{"formula": "Hg3Zn5S3Se5", "sg": "P3m1", "case": "neutral Se-on-Zn antisite (site 4 of 5), 48-atom cell", "xc": "hybrid DFT (HSE06)", "mean outward relaxation of the nearest neighbours around the defect [Å]": 0.174, "maximum change in position of a host atom [Å]": 0.325}